First-principles data

formula, space group, theory, remark, Fermi surface area (both spin channels included) [Å⁻²], average Fermi velocity [×10⁵ m/s], density of states at the Fermi level [states/(eV atom)]
LiNi2Sn, Fm-3m, HSE06 hybrid DFT, "not checked against measurements; the lattice has imaginary phonons at 295 K in one or more functionals; this method has a lower state, which isn't used", 41.6, 8.60, 0.408
hcp Zn, -, DFT (PBEsol), not checked against measurements, 33.5, 16.0, 0.196
Mo2N, #141, LAK, not checked against measurements; the lattice has imaginary phonons at 295 K in one or more functionals, 36.8, 4.70, 0.636
L10 CuAu, #123, HSE06 hybrid DFT, not checked against measurements; the lattice has imaginary phonons at 295 K in one or more functionals, 37.5, 14.7, 0.235